Q: What does r2SCAN give for orthorhombic SrY5Mg6 [Immm, No. 71]?
A: The bulk modulus is 39 GPa.

Task: estimate the r2SCAN result for HfNbC2 [R-3m].
Answer: bulk modulus 280 GPa

Task: estimate the r2SCAN result for tetragonal ThAu2Si2 [I4/mmm, No. 139].
Answer: bulk modulus 137 GPa

Q: What does r2SCAN give for ScHfCu2Ge2 [P3m1]?
A: The bulk modulus is 125 GPa.